At the r2SCAN meta-GGA level, Cu1 Na1 Se2 [Cccm, #66] shows an elastic shear modulus of 18 GPa and a Young's modulus of 47 GPa.
At the r2SCAN meta-GGA level, Al5 Fe6 Ge1 [P2/m, #10] shows an elastic shear modulus of 76 GPa and a Young's modulus of 190 GPa.
At the r2SCAN meta-GGA level, Ir1 Ni1 Si1 [Pnma, #62] shows an elastic shear modulus of 78 GPa and a Young's modulus of 212 GPa.
According to r2SCAN meta-GGA, Os3 Ta1 [P63/mmc, #194] has an elastic shear modulus of 118 GPa and a Young's modulus of 319 GPa.
According to r2SCAN meta-GGA, CaSb4Te7 [P-3m1] has an elastic shear modulus of 15 GPa and a Young's modulus of 37 GPa.
At the r2SCAN+rVV10 level, rock-salt ScBi [Fm-3m] shows an elastic shear modulus of 37.6 GPa and a Young's modulus of 94.8 GPa.
At the r2SCAN meta-GGA level, Y2Pt2O7 [Fd-3m] shows an elastic shear modulus of 103 GPa and a Young's modulus of 266 GPa.
According to r2SCAN meta-GGA, wollastonite-1A (monocalcium silicate) has an elastic shear modulus of 51 GPa and a Young's modulus of 131 GPa.